| formula | space group | case | theory | remark | result |
|---|---|---|---|---|---|
| disilicon dinitride oxide (Si2N2O) | Cmc21 | F dopant on an O site (F(O)), charge state +1, Cs symmetry | RPBE at r2SCAN's lattice | - | average F–Si bond length over 2 bonds to the defect F 1.806 Å |
| gaseous B(SMe)3 | - | name: tris(methanethiolato)borane | ωB97X-D3(BJ) | - | zero-point energy EZP 3.369 eV |
| organosilicate glass (SiCOH) with CH2 as a quarter of its bridges (modelled as Si32C16O48H32) | - | one Cl2 molecule, at one cell's lowest site, centred 3.25 Å from the nearest atom of the undisturbed glass, closest contact Cl to O 2.90 Å, at rest | r2SCAN+rVV10 | the glass is a bond-switching model; for the intact gas, which may also react with the glass | harmonic vibrational frequency of the guest's highest mode with the glass atoms frozen 520 1/cm; 2nd highest harmonic vibrational wavenumber of the guest in the rigid glass 90 1/cm; ω_harm of the guest (3rd highest mode, fixed host) 90 1/cm; 4th highest harmonic vibrational wavenumber of the guest in the rigid glass 50 1/cm; 5th highest harmonic vibrational wavenumber of the guest in the rigid glass 40 1/cm; 6th highest harmonic vibrational wavenumber of the guest in the rigid glass 30 1/cm |
| elementary step CH3O* + * → HCHO* + H* on tetragonal WSi2(112) with Si termination | - | - | harmonic transition-state theory on r2SCAN+rVV10//rev-vdW-DF2 | the same calculation in rev-vdW-DF2 missed its lab check on barriers | log10 of the forward rate coefficient in s⁻¹ at 200 °C -5.3; log10 of the forward rate coefficient in s⁻¹ at 300 °C -2.2; log10 of the forward rate coefficient in s⁻¹ at 400 °C 0.0; log10(k_rev/s⁻¹) at 300 °C, per site at unit coverages 0.2 |
| ring-to-chain isomerization of adsorbed C6 on Al-terminated Al3Ti(110) | - | chain-C6: a chain of bare carbon atoms, ring-C6: a ring of bare carbon atoms | RPBE//rev-vdW-DF2 | not checked against measurements; the surface itself rearranges | ΔE_rxn (species adsorbed separately) -0.77 eV |
| polar orthorhombic (Pca21) Hf0.5Zr0.5O2 with Y on 6.25% of the cation sites and Ta on 6.25% of the cation sites | - | no applied stress, random alloy modelled by one Hf14Zr14Y2Ta2O64 SQS, single-domain, axis convention: 1 the longest axis, 3 parallel to P on the fluorite-referenced branch | r2SCAN+rVV10 | - | clamped-ion contribution to the piezoelectric constant e33 0.64 C/m2; internal-strain contribution to the piezoelectric constant e33 -2.19 C/m2; unrelaxed-ion elastic constant C33 437 GPa |
| NH2/NH-terminated amorphous Si3N4 (4.3 NH2/nm², 4.3 NH/nm²) | - | reaction RuCpEt(CO)2 → RuC9H10O2* (in which the surface's Si-N bond parts; RuCpEt(CO)2 = dicarbonyl(cyclopentadienyl)(ethyl)ruthenium) at a full inhibitor layer of acetic acid (bound by AcOH + NH2* → C2H3O2* + NH3; 4.3 per nm²), less one molecule per cell,, 1.16 nm² supercell | HSE06-D3(BJ)//r2SCAN+rVV10 | not checked against measurements; its edge-sharing tetrahedra may be unusually reactive; one patch of a glass that a learned potential made; the slab has a lower form | transition-state energy referenced to the reactants at infinite separation 0.54 eV; ETS − EIS, with the adsorbed state as initial state (IS) 1.40 eV; inhibitor-induced shift in transition-state energy (inhibited minus uninhibited surface, each at its best site) 0.27 eV; E(adsorbed products) − E(separated reactants) -0.85 eV |
| an isolated pair of neutral Sr and Te atoms | - | lowest electronic state found, relative to the separate atoms | scalar-relativistic r2SCAN | not checked against measurements | interatomic potential energy U(r) at r = 0.7 Å 996.1 eV; interatomic potential energy U(r) at r = 0.8 Å 602.8 eV; interatomic potential energy U(r) at r = 0.9 Å 379.6 eV; interatomic potential energy U(r) at r = 1 Å 250.0 eV; interatomic potential energy U(r) at r = 1.1 Å 170.1 eV; interatomic potential energy U(r) at r = 1.2 Å 117.9 eV |
| gaseous Si(nPr)Cl3⁻ | - | doublet, anion of: trichloro(propyl)silane | ωB97X-D3(BJ) | - | minimum Cl atomic spin population (Hirshfeld) 0.05; maximum Hirshfeld Nα − Nβ on one Cl atom 0.17 |
| bare W(110) | - | reaction Ru(EtCp)(NC4H4) → C11H12NRu* + H* (by C-H scission; Ru(EtCp)(NC4H4) = (ethylcyclopentadienyl)(pyrrolyl)ruthenium), 1.13 nm² cell | optB88-vdW//r2SCAN+rVV10 | r2SCAN+rVV10 missed its lab check on barriers; crowded by its periodic images; the adsorbed molecule has a nearly broken bond | ETS − EIS, with the adsorbed state as initial state (IS) 1.30 eV |
| Ti(NH2)Cl4* → TiCl4* + NH2* on N/Ti-terminated TiN(100) | - | - | optB88-vdW//rev-vdW-DF2 | this method puts whole depositions too far uphill | ΔE_rxn (species adsorbed separately) -0.03 eV |
| BO adsorbed on Ni/Si-terminated NiSi(111) | - | - | r2SCAN+rVV10//rev-vdW-DF2 | the same calculation in rev-vdW-DF2 missed its lab check | formation energy E_f with respect to gaseous BH3, H2O and H2 -2.39 eV |
| product complex of the gas-phase reaction Si(CH3)3(N(CH3)2) + Si(OCH3)(OSiH3)3 → Si(CH3)3(OCH3) + Si(OSiH3)3(N(CH3)2) | - | singlet; second reactant: a molecular model of a methoxy group; surface modeled: silica | ωB97X-D3(BJ) | - | ΔS with respect to the free reactants at 298 K and 1 bar -212.1 J/(mol K); total Hirshfeld charge of the reactant 1 fragment 0.12 e |
| the gas-phase dissociation SnFCl⁺ → SnF⁺ + Cl | - | - | ωB97M-V//ωB97X-D3(BJ) | not checked against measurements | ΔE_diss(0 K) 0.84 eV |
| aminated monoclinic HfO2(001), with 3.8 bridging NH2 and 3.8 bridging OH per nm² | - | butanethiol adsorbed, 1.06 nm² cell | ωB97M-V//r2SCAN+rVV10 | not checked against measurements; the slab has a lower form | molecular adsorption energy (negative if bound) -0.91 eV |
| low-density amorphous InGaZnO4 (5.24 g/cm³) | - | O atom (bonded to 2 In and 1 Ga; to 3 In and 1 Ga without the defect; 3.40 Å from the defect) at an O vacancy (charge +2; the missing O was bonded to 1 In, 2 Ga and 1 Zn; nearest metals Ga at 1.9 Å, Ga at 2.0 Å, Zn at 2.1 Å, In at 2.5 Å and Zn at 3.7 Å) | DFT (r2SCAN) | such values missed their lab check; a learned potential made the glass; includes a lasting rearrangement of the glass | ¹⁷O quadrupolar coupling constant C_Q 5.00 MHz; asymmetry parameter η of the electric field gradient tensor 0.12 |
| hydrogen-passivated Si(100)-2×1 surface with a single H on every dimer atom | - | Cl atom (in Cl2Si; bonded to Si; one of 2 alike) of reacted SiCl2 (inserted into a surface Si-Si bond), adsorbed at a surface density of 0.85 × 10¹⁴ per cm² | r2SCAN on r2SCAN+rVV10 geometries | other products may be lower | Cl Bader charge (ground state) -0.75 e; Cl Bader charge (core-hole state, incl. hole charge) -0.03 e; Bader electrons gained by the adsorbate upon core-hole creation (overestimates the charge transfer) 0.59; difference between the highest and lowest initial-state Cl 2p3/2 shifts of like atoms 0.18 eV |
| 4H-carborundum | - | C vacancy defect (v(C)), at the k site of C, total magnetic moment 1 μ_B for q = -1 and 0 μ_B for q = -2 | r2SCAN + one-dimensional multiphonon theory with HSE06 coupling | one charge is never the lowest (negative U); this level is far from its measurements; depends on where the coupling is taken; such values missed their lab check badly, and real capture can be far faster | direct multiphonon-emission cross section for conduction-band electron capture at room temperature, q = -1 9.2e-20 cm² |
| clean (111) facet of Cu | - | reaction Hf(NMe2)4 → C8H23HfN4* + H* (by C-H scission; Hf(NMe2)4 = tetrakis(dimethylamido)hafnium) at a full inhibitor layer of butanethiol (bound by BuSH → C4H9S* + ½ H2; 6.1 per nm²), less one molecule per cell,, 1.48 nm² periodic slab, gas held at 10 Pa | transition-state theory on optB88-vdW//r2SCAN+rVV10 | not checked against measurements; a higher saddle may lie on the way; a product has no bond to the surface, and might desorb; with estimated vibrations | log10 of net reaction events per site per second at 150 °C, disregarding competing reactions -28.9; log10 of net reaction events per site per second at 250 °C, disregarding competing reactions -24.4; log10 of net reaction events per site per second at 350 °C, disregarding competing reactions -21.3 |
| gas-phase oxidative addition IrCp + H2 → IrH2Cp | - | - | PBE0-D3(BJ)//ωB97X-D3(BJ) | the same calculation in ωB97M-V missed its lab check on transition metals' reaction enthalpies; strong spin-orbit coupling is left out | ΔHr(T = 298 K) -258.8 kJ/mol |
| substitutional Se on the Sn site in freestanding 1T-SnSe2 monolayer | - | - | hybrid DFT (HSE06) | such values missed their lab check | charge-state transition level (0/-) referenced to the VBM 2.01 eV; charge-state transition level (0/-) under the CBM -0.49 eV; absolute (0/-1) transition level (vacuum level = 0) -4.56 eV |
| an isolated pair of neutral C and Kr atoms | - | lowest electronic state found, head-on collision, by centre-of-mass energy | scalar-relativistic CCSD(T) | not checked against measurements | minimum internuclear distance at a collision energy of 1000 eV 0.3863 Å; minimum internuclear distance at a collision energy of 3000 eV 0.2378 Å |
| In-Ga-Zn oxide (amorphous, 2:1:2 metal atomic ratio) | - | O atom (bonded to 2 In, 1 Ga and 1 Zn; 3.74 Å from the defect) at an O vacancy holding two H (charge 0; as two H on metals; the missing O was bonded to 3 In and 1 Ga; nearest metals Ga at 1.9 Å, In at 2.3 Å, In at 2.6 Å, In at 2.6 Å and Ga at 3.3 Å) | DFT (r2SCAN) | not checked against measurements; a learned potential made the glass; with the core hole its sign may differ | ΔEB(O 1s, initial state) with respect to the pristine-film O average 0.39 eV; initial-state O 1s core-level shift (CLS) from the same atom's binding energy in the pristine structure 0.01 eV |
| In-Zn-O in the amorphous phase (In:Zn at. ratio 1:5) | - | O atom (neighbours Zn at 1.92 Å (which has 4 O), Zn at 1.94 Å (4 O), Zn at 1.95 Å (4 O), Zn at 2.14 Å (4 O); 2.42 Å from the defect) at interstitial H (charge -1; as H on metal; nearest metals Zn at 1.6 Å, Zn at 1.7 Å, Zn at 2.7 Å, Zn at 2.7 Å and Zn at 2.8 Å) | r2SCAN ΔSCF | not checked against measurements; a learned potential made the glass; usually not the lowest form at this charge; without the cell's charged background, about 0.2 eV higher per unit of positive charge | EB(O 1s) − ⟨EB(O 1s, defect-free film)⟩ -0.23 eV |
| amorphous In-Ga-Zn oxide (In:Ga:Zn = 2:1:1) | - | O atom (bonded to 3 In and 1 Ga; 3.33 Å from the defect) at an O vacancy holding two H (charge 0; as two H on metals; the missing O was bonded to 3 In and 1 Zn; nearest metals In at 2.0 Å, In at 2.2 Å, In at 2.3 Å, Zn at 3.1 Å and Ga at 3.6 Å) | LAK on r2SCAN geometries | such values missed their lab check; a learned potential made the glass | ¹⁷O quadrupolar coupling constant C_Q -2.43 MHz |
| subsurface interstitial C under the Rh(110) surface | - | 1.6 C atoms/nm², most stable site 2.15 to 4.3 Å deep | BEEF-vdW on rescaled rev-vdW-DF2 geometries | the same calculation in rev-vdW-DF2 missed its lab check on pure metals | C absorption energy relative to CH4(g) − 2 H2(g) (negative if exothermic) 2.15 eV; energy relative to adsorbed C 0.87 eV |
| α-quartz SiO2(0001) with a geminal silanol density of 9.7 nm⁻² | - | surface O atom (bonded to H and Si, and to Al of the adsorbate; donating an H bond to O; 0.1 Å above the adsorbate-free surface's top heavy atom) beside intact adsorbed AlEt3, adsorbed at a surface density of 0.70 × 10¹⁴ per cm² | PBEsol ΔSCF on r2SCAN+rVV10 geometries | its lab check passed, but had no case like this | O 1s core-electron binding energy (CEBE) from the adsorbate-free substrate's vacuum level on a scale anchored to one measured line 538.91 eV; ΔBE(O 1s) vs. the substrate peak 0.93 eV |
| atomic Al adsorbed on Al-terminated θ-CuAl2(001) precovered with 2.7 dmap per nm² | - | 1.83 nm² cell, dmap: 1-dimethylamino-2-propoxide | RPBE//rev-vdW-DF2 | the same calculation in rev-vdW-DF2 missed its lab check on clean surfaces; the surface itself rearranges; the search may have missed a lower arrangement of the layer | formation energy against Al(s) 0.30 eV |
| B-niobia | - | In dopant on a Nb site (In(Nb)) | hybrid DFT (HSE06) | - | zero-phonon line for electron capture in charge state -1 2.93 eV; reorganisation energy λ for electron capture by a centre of charge -1 1.70 eV; average phonon energy ⟨ħω⟩ for electron trapping at a defect of charge -1 51 meV; lower-bound Huang-Rhys factor for capture of an electron by the defect with charge -1 33.7; classical energy barrier to non-radiative electron capture by the defect in charge state -1 0.22 eV; luminescence band maximum for radiative capture of an electron by the defect with charge -1 1.23 eV |
| anatase titania | I41/amd | Fe dopant on a Ti site (Fe(Ti)), charge -2, spin 2, about D2d symmetry, nucleus: Ti with 6 O at 1.83 to 2.00 Å, 3.75 Å from the atom with the most spin, mean of 4 alike | DD-PBE0 on HSE06 geometries | hardly checked against measurements for such a metal | isotropic HFCC of titanium-47 -0.60 MHz; ⁴⁷Ti anisotropic hyperfine coupling b (A∥ = a + 2b) 0.20 MHz |
| La-doped tetragonal (P42/nmc) HfO2 with La on 6.25% of cation sites and compensating vacancies on 1.56% of O sites | - | polar-phase (001) in-plane lattice, ε∥ = -1%, this phase in its lowest-energy epitaxial orientation, single quasirandom Hf30La2O63 supercell | r2SCAN+rVV10 | not checked against measurements; the tetragonal cell is distorted, and is tetragonal only on average | mean optical dielectric constant 4.69 |
| aqueous cleavage of the Ti-N bond of Ti(NH2)3-NHTi(NH2)3 (a cluster model of a nitrogen-rich nitride of Ti) by H2O2 (keeping its O-O bond) | - | microsolvated by 3 extra waters, 1 mol/L etchant, metal binds the entering ligand first | ωB97M-V/SMD//B3LYP-D4 | this method missed its lab check; includes the metal's uptake of water; the metal may hold too few waters; forms with a further bridge, which can be much lower, were left out | ΔGRC relative to isolated reactants (T = 25 °C) -348.9 kJ/mol; free energy of intermediate 1 (bond not yet cleaved, new ligand other than water bound to the metal) at 25 °C with respect to the separated reactants -375.2 kJ/mol; Gibbs free energy of the second transition state (H transfer) relative to the separated reactants at 25 °C -368.8 kJ/mol; Gibbs free energy of the second intermediate (bond intact, new non-water ligand on the metal) relative to the separated reactants at 25 °C -402.0 kJ/mol; free energy of the third transition state (Ti-N bond breaking) with respect to the isolated reactants at 25 °C -365.7 kJ/mol; Gibbs energy ΔG of the post-reactive complex relative to the reactants at infinite separation (25 °C) -459.6 kJ/mol |